Calculated properties

HSE gives ScZrZn6 (P-6m2) a calculated band gap of 0.00 eV.

evGW0@r2SCAN gives CsMgTlF4 (#107) a calculated band gap of 7.22 eV.

HSE12 predicts that HgZn2CdTe4 (#6) has a calculated band gap of 1.58 eV.

GGA-PBEsol gives Co2AlGe2 (#164) ((0001) biaxial strain, ε∥ = +2%, ε⊥ = 0) a calculated band gap of 0.00 eV.